With r²SCAN, we obtain for tetragonal La2ReO5 [#87] a high-frequency dielectric constant ε_∞ (r2SCAN) of 4.94. Calculations on tetragonal Mg2GeSiAs4 [#82] with r²SCAN yield a high-frequency dielectric constant ε_∞ (r2SCAN) of 9.36. With r²SCAN, we obtain for rhombohedral Y3ScS6 [#148] a high-frequency dielectric constant ε_∞ (r2SCAN) of 5.77. With r²SCAN, we obtain for rhombohedral NaTbSe2 [#166] a high-frequency dielectric constant ε_∞ (r2SCAN) of 5.47. Calculations on InGeSe3 [P-31m] with r²SCAN yield a high-frequency dielectric constant ε_∞ (r2SCAN) of 7.65. Calculations on triclinic Y4Al4O11 [#1] with r²SCAN yield a high-frequency dielectric constant ε_∞ (r2SCAN) of 4.64. With r²SCAN, we obtain for triclinic Cu2ZnSiSeS3 [#1] a high-frequency dielectric constant ε_∞ (r2SCAN) of 7.18. Calculations on forsterite (Mg2SiO4) [#62] with r²SCAN yield a high-frequency dielectric constant ε_∞ (r2SCAN) of 2.73. With r²SCAN, we obtain for orthorhombic Ba3Ti2O7 [#42] a high-frequency dielectric constant ε_∞ (r2SCAN) of 4.86. Calculations on Sr-gehlenite (Sr2Al2SiO7) [#35] with r²SCAN yield a high-frequency dielectric constant ε_∞ (r2SCAN) of 2.80. With r²SCAN, we obtain for orthorhombic Ga4AsP3 [#38] a high-frequency dielectric constant ε_∞ (r2SCAN) of 9.75. With r²SCAN, we obtain for rhombohedral CdGa4Sb4Se [#160] a high-frequency dielectric constant ε_∞ (r2SCAN) of 13.56. With r²SCAN, we obtain for OsGa3 [P42/mnm] a high-frequency dielectric constant ε_∞ (r2SCAN) of 15.29. Calculations on ZrNF [P21/c] with r²SCAN yield a high-frequency dielectric constant ε_∞ (r2SCAN) of 5.58. With r²SCAN, we obtain for tetragonal Zn3BeS4 [#121] a high-frequency dielectric constant ε_∞ (r2SCAN) of 5.33. With r²SCAN, we obtain for cubic InAl3Sb4 [#215] a high-frequency dielectric constant ε_∞ (r2SCAN) of 11.00.